Simulation summary

r²SCAN gives Zn2(SeO3)F2 in Pnma an electron effective mass along a of 2.1 m0, a me*[010] of 3.0 m0 and an electron effective mass along c of 4.9 m0.

r2SCAN+rVV10 predicts that orthorhombic ThTeS in Pnma has an energy above the hull (EAH) of 0.0 meV atom⁻¹, a cohesive energy (E_coh) of 5.95 eV per atom, a crystallographic density Dx of 8.25 g/cm3 and a formation energy E_f calculated with spin–orbit coupling (SOC) of -1.968 eV per atom.

r²SCAN predicts that cubic Hf₂FeCo in Fm-3m has a magnetic moment at the Hf site of -0.28 Bohr magnetons, a magnetic moment at the Fe site of 1.20 Bohr magnetons and a magnetic moment at the Co site of 1.26 Bohr magnetons.

r2SCAN+rVV10 gives triclinic GaSe₂ in P-1 a stiffness matrix element C45 of 0.4 GPa, a stiffness matrix element C46 of -2.2 GPa and a stiffness matrix element C56 of 1.1 GPa.

r²SCAN predicts that monoclinic K₄MgZnSn₂ in C2/m has a magnitude of the Mg quadrupole coupling constant of 19.9 MHz, a highest Mg NQR frequency of 5.95 MHz, an EFG tensor eigenvalue Vzz for Zn of -12.4 ×10²¹ V/m², an EFG asymmetry (Zn) of 0.13, a magnitude of the Zn quadrupole coupling constant of 36.5 MHz and a highest Zn NQR frequency of 10.9 MHz.

r²SCAN gives tetragonal Zr₂VPt in P4/mmm a heat of formation of -0.6 eV per atom.

r²SCAN gives cubic Ti₂CrNi in Fm-3m a magnetization of 0.033 T and a spin polarization at the Fermi level of 23 %.

r²SCAN predicts that cubic MoSCl in F-43m has a dE_g/dP of 23.5 meV/GPa, a computed dE_g/d ln V of -1.53 eV, a computed V(∂Eg^dir/∂V) of -1.37 eV and a bulk modulus of 65.0 GPa.

r²SCAN predicts that Ag14Sn2Se9 in P-1 has a mean atomic volume of 23 Å^3/atom.

r²SCAN predicts that orthorhombic Zr₆NiRu₅ in Immm has a density of states at the Fermi energy of 0.34 per eV per atom.

r2SCAN+rVV10 gives orthorhombic Ba₂BeUS₅ in Cmc2₁ a mean atomic volume of 25 Å^3/atom.

r²SCAN predicts that tetragonal VMnIrGa in I-4m2 has a magnetization of 0.38 T and a spin polarization at the Fermi level of -53 %.

r2SCAN+U gives rhombohedral RbNa₂UCl₆ in R3 an energy above the hull (EAH) of 42 meV atom⁻¹ and a crystallographic density Dx of 3.23 g/cm3.

r²SCAN gives hexagonal DyMg₂Cu₉ in P6₃/mmc a modulus of elasticity in shear of 47.3 GPa, a Young's modulus E of 125 GPa, a Poisson's ratio of 0.32, a crystallographic density Dx of 7.64 g/cm3, a bulk modulus of 114 GPa and a universal anisotropic index of 0.05.

r²SCAN gives orthorhombic Na₅PS₄Cl₂ in Amm2 an average electron effective mass of 1.50 m0.

r²SCAN predicts that rhombohedral Ag₃Bi₃SnS₈ in R-3m has a valence-band hole effective mass within the ab plane of 0.32 m0 and a hole eff. mass (c direction) of 0.55 m0.